When NaZnAs in #129 is calculated with HSE06 + spin-orbit coupling, the undoped carriers of each sign (600 K) is 2.4e+14 per cm³ and the undoped carriers of each sign (900 K) is 2.7e+16 per cm³.

When Y$_2$CuInS$_4$ in #63 is calculated with HSE06 + spin-orbit coupling, the undoped carriers of each sign (600 K) is 1.1e+14 per cm³.

We ran HSE06 + spin-orbit coupling on Fe2TiSi in Fm-3m and found that its undoped carriers of each sign (900 K) is 1.9e+15 per cm³.

When Cd$_2$GeAs$_4$ in #62 is calculated with HSE06 + spin-orbit coupling, the undoped carriers of each sign (300 K) is 1.5e+13 per cm³.

When ordered W$_{0.5}$Mo$_{0.5}$S$_2$ in #164 is calculated with HSE06 + spin-orbit coupling, the undoped carriers of each sign (600 K) is 2.4e+14 per cm³.

When Y6Ge3S14 in P3 is calculated with HSE06 + spin-orbit coupling, the undoped carriers of each sign (900 K) is 2.7e+15 per cm³.

When Mg3BN3 in P63/mmc is calculated with r2SCAN + spin-orbit coupling, the undoped carriers of each sign (900 K) is 1.7e+15 per cm³.

We ran HSE06 + spin-orbit coupling on MgP2 in Cmce and found that its undoped carriers of each sign (600 K) is 6.2e+13 per cm³.

When CuYCaSeS₂ in #63 is calculated with HSE06 + spin-orbit coupling, the undoped carriers of each sign (900 K) is 3.2e+14 per cm³.

We ran HSE06 + spin-orbit coupling on orthorhombic barium silicide and found that its undoped carriers of each sign (600 K) is 4.9e+14 per cm³ and its undoped carriers of each sign (900 K) is 7.7e+16 per cm³.

When Ba$_2$Mg$_2$Sb$_3$ in #12 is calculated with HSE06 + spin-orbit coupling, the undoped carriers of each sign (300 K) is 6.4e+13 per cm³.

We ran r2SCAN + spin-orbit coupling on Sc$_2$GeS$_4$ in #62 and found that its undoped carriers of each sign (600 K) is 1.6e+14 per cm³.

When BiInO$_3$ (bismuth indate) in #54 is calculated with r2SCAN + spin-orbit coupling, the undoped carriers of each sign (900 K) is 2.8e+15 per cm³.

We ran HSE06 + spin-orbit coupling on BaAu$_2$SnS$_4$ in #20 and found that its undoped carriers of each sign (600 K) is 3.2e+13 per cm³.

We ran r2SCAN + spin-orbit coupling on perovskite barium zirconium trisulfide in #62 (remark: The undoped crystal's own electrons and holes change the coefficient by 10 μV/K or more up to 10¹⁸ per cm³ at 900 K, and the second set's often at heavier doping and lower temperature too. Those values hang on the gap, and on giving electrons and holes the same relaxation time. r2SCAN usually makes a gap too narrow. HSE06 gives these bands a gap of 1.75 eV) and found that its undoped carriers of each sign (600 K) is 4.7e+14 per cm³.

When CdZn4Se5 in R3m is calculated with r2SCAN + spin-orbit coupling, the undoped carriers of each sign (600 K) is 5.7e+13 per cm³.